formula, symmetry, method, shear modulus G [GPa], Young modulus [GPa]
PdZn3, I4/mmm, r2SCAN, 41, 111
NaB4CN3, "Cmcm, No. 63", r2SCAN, 68, 167
Na3MoO3F3, "R3, No. 146", r2SCAN, 26, 68
ScMoN2, P63/mmc, r2SCAN, 127, 330
KAl2PS6, "I422, No. 97", r2SCAN, 10, 23
Dy3Cu4Ge4, "Immm, No. 71", PBE, 67.2, 164
LaRuP, "P4/nmm, No. 129", r2SCAN, 40, 95
ThSnPo, P4/nmm, r²SCAN+rVV10, 41, 103
LiLuZnAs2, "P3m1, No. 156", r2SCAN, 53, 129
Be2MnN2, "C2/c, No. 15", PBE, 104.2, 259
Gd2OS2, "P21/c, No. 14", r²SCAN+rVV10, 45, 117
SnSb2, "P-3m1, No. 164", r2SCAN, 28, 72